First-principles data

r2SCAN run on MgSnN2 in I-42d, Nb substituting for Sn, 1 in 8 finished: unit-cell edge length a = 4.834 Å, lattice parameter c = 9.581 Å, average of the 4 shortest interatomic distances from the doping site = 1.962 Å, ΔV_atom/V_atom = 0.403 %
LDA run on Co₄NiPt (1 1 0) surface in Pmm2, no. 25, 8.2-Å-thick slab finished: net magnetization = 1.29 μB/atom
PBEsol run on InSe₃Y in R3̄, no. 148, neutral In monovacancy (VIn), periodic cell with 30 atoms (remark: doubtful: the moment doesn't fit the electron count, so bands are partly filled on this k-mesh) finished: theoretical widest DOS gap near the Fermi level EF = 0.881 eV, theoretical E_LUMO − E_HOMO = 0.000 eV
r2SCAN run on Hf₃Mn₂Pd (1 1 0) surface in P4/mmm, no. 123, 9.0-Å-thick slab (remark: doubtful: the cells may differ in a second way, such as a distortion that only some of them made, so their differences needn't come from the stated change) finished: surface energy = 1.73 J m⁻²
PBEsol run on In₈Zn in I4/mmm, no. 139 finished: lowest optical-branch frequency at the BZ center (negative for an imaginary mode) = 24.56 1/cm
r2SCAN run on Zr5NiSb3 in P63/mcm, Co substituting for Ni, 1 in 4 finished: ΔE_sub = 0.65 eV
MACE-MPA-0 (machine-learned potential) run on AuTlS2 in P4/mbm finished: elastic stiffness constant C44 = 1.30 GPa, ν_VRH = 0.381, polycrystalline longitudinal sound velocity = 1.976 km/s, transverse sound velocity vt of the polycrystalline aggregate = 0.867 km/s, elastic-constant Debye temperature TD = 96.90 K
r2SCAN run on Ba3LaAu4 in P4/mmm, Ga substituting for Au (8-fold site), 1 in 16 finished: density of states within about 0.4 eV of the Fermi energy = 0.717 states/eV per atom
r2SCAN run on ordered NbW₀.₂₅Mo₀.₇₅ in P4/mmm, no. 123 finished: density of states within about 0.4 eV of the Fermi energy = 0.689 states/eV per atom
r2SCAN+SOC run on TiNbVIr in F-43m, (110) surface, 10.9 Å film finished: surface energy = 2.57 J m⁻²
DD-r2SCANH run on In₂N₇Sc₄Y in C2/m, no. 12, Pb atom occupying a Sc lattice site (PbSc) (site 2 of 2), substitution level 1/8 finished: theoretical widest DOS gap near the Fermi level EF = 1.015 eV, theoretical E_LUMO − E_HOMO = 0.720 eV, net spin magnetization integrated over the cell = 1 μ_B, largest local magnetic moment (spin contribution) = 0.199 μ_B
r2SCAN+D3(BJ)-ATM run on hexagonal InGaO3 in P63/mmc, V substituting for Ga, 1 in 6 finished: ΔE_sub = -0.66 eV
HISS run on Ca3ZnAl3Ge2 in P-62m, (10-10) surface, 18.1 Å film finished: density of states within about 0.2 eV of the Fermi energy = 0.256 states/eV per atom
PBEsol run on Pd3Ag in Pm-3m, (111) surface, 11.3 Å film finished: surface energy = 1.49 J m⁻²
r2SCAN run on Cu₁₂W₂Zn in C2/m, no. 12 finished: average distance d_avg from W to the 12 nearest atoms = 2.649 Å, average distance d_avg from Zn to the 12 nearest atoms = 2.649 Å
rev-vdW-DF2 run on CsBiNb2O7 in Pmc21 finished: theoretical widest DOS gap near the Fermi level EF = 2.619 eV, theoretical E_LUMO − E_HOMO = 2.619 eV